Within ωB97X-D3(BJ), the vapor-phase conversion of PtF6 and GeH4 into PtHF5 and GeH3F by exchange of ligands is found to have a length of the reacting Pt–F bond in the first reactant of 1.82 angstrom, a Pt–F Mayer bond order in the first reactant (reacting bond) of 0.93, a Hirshfeld atomic charge on platinum in reactant 1 of 1.05 e, a separation between the Ge and H atoms of the second reactant's reacting bond of 1.53 angstrom, a Mayer bond order (MBO) of the reactive Ge–H bond in the second reactant of 0.96 and a Hirshfeld charge on Ge in the second reactant of 0.24 e.
Within ωB97X-D3(BJ), the pre-reaction complex of the gas-phase protolysis PtF6 + N2H4 → Pt(NH2NH)F5 + HF (triplet) is found to have a Pt-F internuclear distance for the bond broken in going from reactants to products of 1.97 angstrom, a Pt–F Mayer BO (bond cleaved in the reaction) of 0.56, a H-N internuclear distance for the bond broken in going from reactants to products of 1.05 angstrom, a H–N Mayer BO (bond cleaved in the reaction) of 0.84, a distance between the Pt and N atoms that become bonded in the reaction of 3.66 angstrom and a Mayer bond order of the Pt–N bond formed in the reaction of 0.00.